First-principles data

Compound  Case  Method  Remark  Isotropic ¹¹⁵In hyperfine coupling [MHz]  Principal ¹¹⁵In hyperfine value (smallest in size) [MHz]  Principal ¹¹⁵In hyperfine value (middle in size) [MHz]  Principal ¹¹⁵In hyperfine value (largest in size) [MHz]
amorphous InGaZnO4 of low density (4.75 g/cm³)  In atom (neighbours O at 2.09, 2.09, 2.14, 2.19 and 2.27 Å; nearest metal Zn at 2.90 Å; 4.08 Å from the defect) at an O vacancy holding one H (charge 0; as H on metal; the missing O was bonded to 2 In and 1 Ga; nearest metals Ga at 1.7 Å, In at 1.9 Å, Ga at 3.3 Å, In at 3.4 Å and Zn at 3.7 Å)  LAK on r2SCAN geometries  not checked against measurements; a learned potential made the glass; the isotropic part lacks core polarization; this form is never the stable one in HSE06  216  209  210  229
amorphous In-Ga-Zn oxide (In:Ga:Zn = 1:3:6)  In atom (neighbours O at 2.06, 2.07, 2.10, 2.13 and 2.24 Å; nearest metal Zn at 3.20 Å; 5.04 Å from the defect) at an O vacancy (charge +1; the missing O was bonded to 2 Ga and 1 Zn; nearest metals Ga at 1.7 Å, Zn at 2.6 Å, Zn at 3.1 Å, Ga at 3.2 Å and Zn at 3.5 Å)  HSE06 on r2SCAN geometries  not checked against measurements; a learned potential made the glass; this method's Ga and In couplings were 30 to 70% too small in two measured radicals; the isotropic part lacks core polarization; this form is never the stable one in HSE06  241  236  236  251
amorphous mixed oxide of indium, gallium and zinc in the atomic proportions 5:1:6  In atom (neighbours O at 2.05, 2.08, 2.12, 2.25 and 2.47 Å; nearest metal Zn at 2.94 Å; 6.4 Å from the defect) at an O vacancy holding one H (charge 0; as H on metal; the missing O was bonded to 3 In and 1 Zn; nearest metals Zn at 1.9 Å, In at 2.5 Å, Zn at 2.6 Å, In at 2.6 Å and In at 2.8 Å)  LAK on r2SCAN geometries  not checked against measurements; a learned potential made the glass; the structure isn't a minimum in HSE06; it may ionize in a larger cell; the isotropic part lacks core polarization; this form is never the stable one in HSE06  107  105  107  109
amorphous In-Zn oxide (In:Zn = 5:1)  In atom (neighbours O at 2.01, 2.10, 2.18, 2.22 and 2.22 Å; nearest metal Zn at 2.99 Å; 5.12 Å from the defect) at an O vacancy (charge +1; the missing O was bonded to 3 In; nearest metals In at 2.3 Å, In at 2.4 Å, In at 2.8 Å, In at 3.0 Å and In at 3.2 Å)  HSE06 on r2SCAN geometries  not checked against measurements; a learned potential made the glass; it may ionize in a larger cell; this method's Ga and In couplings were 30 to 70% too small in two measured radicals; the isotropic part lacks core polarization; this form is never the stable one in HSE06  97.0  96.0  96.0  100
amorphous mixed oxide of indium, gallium and zinc in the atomic proportions 1:1:2  In atom (neighbours O at 2.07, 2.08, 2.11 and 2.12 Å; nearest metal Zn at 2.91 Å; 4.34 Å from the defect) at an O vacancy holding one H (charge 0; as H on metal; the missing O was bonded to 1 In, 1 Ga and 2 Zn; nearest metals In at 2.0 Å, In at 2.0 Å, Zn at 2.1 Å, Ga at 2.6 Å and Zn at 3.3 Å)  LAK on r2SCAN geometries  not checked against measurements; a learned potential made the glass; it may ionize in a larger cell; the isotropic part lacks core polarization; this form is never the stable one in HSE06  130  129  129  132
amorphous mixed oxide of indium, gallium and zinc in the atomic proportions 4:1:1  In atom (neighbours O at 2.07, 2.16, 2.18, 2.23 and 2.27 Å; nearest metal In at 3.19 Å; 2.17 Å from the defect) at an O vacancy (charge +1; the missing O was bonded to 4 In; nearest metals In at 2.2 Å, In at 2.2 Å, In at 2.3 Å, In at 2.7 Å and In at 3.8 Å)  r²SCAN  not checked against measurements; a learned potential made the glass; it may ionize in a larger cell; this method's Ga and In couplings were 30 to 70% too small in two measured radicals; the isotropic part lacks core polarization; this form is never the stable one in HSE06  757  739  740  792
non-crystalline In-Ga oxide of metal composition In:Ga = 3:1  In atom (neighbours O at 2.12, 2.16, 2.19, 2.24, 2.25 and 2.27 Å; nearest metal Ga at 3.29 Å; 4.89 Å from the defect) at an O vacancy (charge +1; the missing O was bonded to 2 In and 2 Ga; nearest metals Ga at 1.8 Å, Ga at 2.2 Å, In at 2.5 Å, In at 2.6 Å and In at 3.6 Å)  r²SCAN  not checked against measurements; a learned potential made the glass; it may ionize in a larger cell; this method's Ga and In couplings were 30 to 70% too small in two measured radicals; the isotropic part lacks core polarization; this form is never the stable one in HSE06  129  127  127  134
amorphous mixed oxide of indium, gallium and zinc in the atomic proportions 2:1:2  In atom (neighbours O at 2.13, 2.17, 2.18, 2.18, 2.28 and 2.47 Å; nearest metal In at 3.09 Å; 4.49 Å from the defect) at an O vacancy (charge +1; the missing O was bonded to 2 In, 1 Ga and 1 Zn; nearest metals Ga at 1.8 Å, Zn at 1.9 Å, In at 2.7 Å, In at 2.7 Å and Zn at 3.3 Å)  HSE06 on r2SCAN geometries  not checked against measurements; a learned potential made the glass; this method's Ga and In couplings were 30 to 70% too small in two measured radicals; the isotropic part lacks core polarization; this form is never the stable one in HSE06  65.8  64.2  64.3  68.9
amorphous In₂O₃ (a-In₂O₃)  In atom (neighbours O at 2.11, 2.13, 2.14, 2.14 and 2.25 Å; nearest metal In at 3.18 Å; 2.17 Å from the defect) at an O vacancy (charge +1; the missing O was bonded to 4 In; nearest metals In at 1.9 Å, In at 2.2 Å, In at 2.2 Å, In at 2.7 Å and In at 4.0 Å)  r²SCAN  not checked against measurements; a learned potential made the glass; it may ionize in a larger cell; this method's Ga and In couplings were 30 to 70% too small in two measured radicals; the isotropic part lacks core polarization; this form is never the stable one in HSE06  183  174  176  201
amorphous In-Ga oxide (In:Ga = 1:1)  In atom (neighbours O at 2.06, 2.11, 2.14, 2.23, 2.29 and 2.40 Å; nearest metal Ga at 2.99 Å; 5.51 Å from the defect) at an O vacancy (charge +1; the missing O was bonded to 2 In and 1 Ga; nearest metals In at 2.0 Å, Ga at 3.1 Å, In at 3.1 Å, Ga at 3.2 Å and Ga at 3.2 Å)  LAK on r2SCAN geometries  not checked against measurements; a learned potential made the glass; the isotropic part lacks core polarization; this form is never the stable one in HSE06  41.4  39.6  40.0  44.5
amorphous mixed oxide of indium, gallium and zinc in the atomic proportions 4:2:3  In atom (neighbours O at 2.09, 2.11, 2.15, 2.17 and 2.23 Å; nearest metal Ga at 3.09 Å; 3.63 Å from the defect) at interstitial H (charge 0; as H on metal; nearest metals Zn at 1.7 Å, In at 2.4 Å, Zn at 3.0 Å, In at 3.2 Å and Zn at 3.2 Å)  HSE06 on r2SCAN geometries  a learned potential made the glass; the structure isn't a minimum in HSE06; this method's Ga and In couplings were 30 to 70% too small in two measured radicals; the isotropic part lacks core polarization; this form is never the stable one in HSE06  -39.6  -37.2  -40.5  -41.3
non-crystalline In-Zn oxide of metal composition In:Zn = 1:1  In atom (neighbours O at 2.08, 2.14, 2.15, 2.17 and 2.24 Å; nearest metal In at 3.16 Å; 2.18 Å from the defect) at an O vacancy (charge +1; the missing O was bonded to 4 In; nearest metals In at 1.9 Å, In at 2.2 Å, In at 2.7 Å, In at 2.7 Å and Zn at 3.1 Å)  HSE06 on r2SCAN geometries  not checked against measurements; a learned potential made the glass; it may ionize in a larger cell; this method's Ga and In couplings were 30 to 70% too small in two measured radicals; the isotropic part lacks core polarization; this form is never the stable one in HSE06  449  432  433  481